Q: What does DFT (r2SCAN) give for HfTi4NbN6 (space group No. 156)?
A: The lattice parameter a is 3.049 Å and the c-axis length is 14.99 Å.

Q: What does DFT (r2SCAN) give for a film, in (001) orientation, of Ir2Rh (thickness ~11 Å, Co replacing the outermost Rh atoms)?
A: The net magnetization is 0.37 Bohr magnetons per atom.